Calculated properties

Crystal	Space group	Method	Remark	Result
BaAgNbS$_4$	No. 11	r²SCAN+SOC	-	intrinsic carrier conc. (T = 900 K) 3.1e+15 cm^-3
In2Sn3S7	P21/m	r²SCAN+SOC	The undoped crystal's own electrons and holes change the coefficient by 10 μV/K or more up to 10¹⁸ per cm³ at 600 K and up to 10¹⁹ at 900 K, and the second set's often at heavier doping and lower temperature too. Those values hang on the gap, and on giving electrons and holes the same relaxation time. r2SCAN usually makes a gap too narrow. HSE06 gives these bands a gap of 1.02 eV	intrinsic carrier conc. (T = 300 K) 6.8e+13 cm^-3